First-principles data

[PBE] ordered Mg₅Al₁.₅In₀.₅ [Cm, monoclinic]: E_f = -0.01 eV per atom
[PBE] C₂NbSi [P3m1, trigonal] (remark: doubtful: it includes the strain energy of another functional's geometry): E_f = 0.11 eV per atom
[PBEsol] ordered Na₀.₅Li₀.₅TaSe₃ [Cmmm, orthorhombic]: E_f = -0.68 eV per atom
[rev-vdW-DF2] Cl₂I₂Ta [Immm, orthorhombic]: E_f = -1.17 eV per atom
[PBE] AgCu₃Ni₂Sn₂ [Amm2, orthorhombic]: E_f = -0.01 eV per atom
[PET-MAD-S 1.6 (machine-learned potential)] AgCu2Al [F-43m]: E_f = -0.05 eV per atom
[PET-OMAD-S (machine-learned potential)] ordered Ba₀.₅Sr₀.₅Bi₃ [P4/mmm, tetragonal]: E_f = -0.52 eV per atom
[PBEsol] OSe₄Sn₅ [I4/mmm, tetragonal]: E_f = -0.46 eV per atom
[SevenNet-0 (machine-learned potential)] S₈TaVW₂ [Pmm2, orthorhombic] (remark: doubtful: it includes the strain energy of another functional's geometry): E_f = -0.88 eV per atom
[PBE+U] GdRu6GaGe5 [P6mm]: E_f = -0.26 eV per atom
[PBEsol] AlP₃Sb₂ [P3m1, trigonal]: E_f = 0.06 eV per atom
[PBE] ordered Ga₁.₅Al₀.₅NAs [Cm, monoclinic]: E_f = -0.22 eV per atom
[PBE] Pb2ZrSnO6 [P4/mmm] (remark: doubtful: it includes the strain energy of another functional's geometry): E_f = -1.90 eV per atom
[PBE] AlGa₃V₅ [P6₃/mcm, hexagonal]: E_f = -0.16 eV per atom
[LAK] ordered BiSbSe₁.₅Te₁.₅ [Cm, monoclinic] (remark: doubtful: it includes the strain energy of another functional's geometry): E_f = -0.11 eV per atom
[RPBE] ordered PbSe₀.₅Te₀.₅ [P3m1, trigonal]: E_f = -0.43 eV per atom
[PET-MAD-S 1.6 (machine-learned potential)] PdAl2 [Fm-3m]: E_f = -0.62 eV per atom
[PET-MAD-S 1.6 (machine-learned potential)] GeHfNZr [R3m, rhombohedral]: E_f = -1.26 eV per atom
[PBE] Cu₃Pd₃Sb₂ [I4̄m2, tetragonal] (remark: doubtful: it includes the strain energy of another functional's geometry): E_f = -0.13 eV per atom
[r2SCAN] BaAu4Bi2 [R-3m] (remark: doubtful: it includes the strain energy of another functional's geometry): E_f = -0.26 eV per atom
[WC] NiPtSi₂ [Pmn2₁, orthorhombic] (remark: doubtful: it includes the strain energy of another functional's geometry): E_f = -0.63 eV per atom
[SevenNet-l3i5+D3(BJ) (machine-learned potential)] GeO₈Si₂Zr [C2, monoclinic]: E_f = -2.55 eV per atom
[PBEsol] AsVZn [C2, monoclinic]: E_f = -0.11 eV per atom
[rSCAN] Ta2NbC3 [P-3m1]: E_f = -0.70 eV per atom